Calculated properties

orthorhombic perovskite FeSmO<sub>3</sub> by r²SCAN+U → mean on site force constant (Sm) 212 N/m, mean on site force constant (Fe) 251 N/m, mean on site force constant (O) 173 N/m
orthorhombic PdPbO<sub>2</sub> (space group Imma) by HSE06 with spin–orbit coupling → undoped conductivity over relaxation time (600 K) 0.00050 ×10¹⁸ per Ω m s, undoped conductivity over relaxation time (900 K) 0.020 ×10¹⁸ per Ω m s
hexagonal GaTa<sub>4</sub>C<sub>3</sub> (space group P6<sub>3</sub>/mmc) by r2SCAN meta-GGA → plasma energy 4.0 eV, root mean square Fermi speed 0.52 ×10⁶ m/s, states of both spins at Fermi level 0.28 per eV per atom, electron phonon coupling lambda 0.48, transport electron phonon coupling 0.50, phonon energy below which half of the transport coupling lies 18 meV
BaB4O7 (space group Pmn21) by r2SCAN meta-GGA → rms displacement at 298 K (Ba, a) 0.069 Å, rms displacement at 298 K (Ba, b) 0.069 Å, rms displacement at 298 K (Ba, c) 0.067 Å, rms displacement at 298 K (B, a) 0.058 Å, rms displacement at 298 K (B, b) 0.059 Å, rms displacement at 298 K (B, c) 0.059 Å
monoclinic KGaSe<sub>2</sub>O<sub>8</sub> (space group C2/m) by r2SCAN meta-GGA → isochoric specific heat at 298 K 0.555 J/(g K)
cubic AlFeCo<sub>2</sub> (space group Fm-3m) by r2SCAN meta-GGA → highest mode slope 2.8 cm-1/GPa, highest mode Gruneisen parameter 1.58, least Gruneisen parameter of modes from 50 cm-1 1.58, bulk modulus 203 GPa
tetragonal In<sub>2</sub>MgS<sub>4</sub> (space group I-42m) by r²SCAN+rVV10 → isochoric specific heat at 298 K 0.410 J/(g K)
monoclinic LaAs<sub>2</sub>P (space group Pm) by r²SCAN with spin–orbit coupling (remark: The undoped crystal's own electrons and holes change the coefficient by 10 μV/K or more up to 10¹⁹ per cm³ at 300 K, up to 10²⁰ at 600 K and up to 10²¹ at 900 K, and the second set's often at heavier doping and lower temperature too. Those values, of which some even have their sign reversed, hang on the overlap, and on giving electrons and holes the same relaxation time. r2SCAN can close a real gap. HSE06 gives these bands no gap) → undoped carriers of each sign (300 K) 6.2e+18 per cm³, undoped carriers of each sign (600 K) 3.1e+19 per cm³, undoped carriers of each sign (900 K) 7.5e+19 per cm³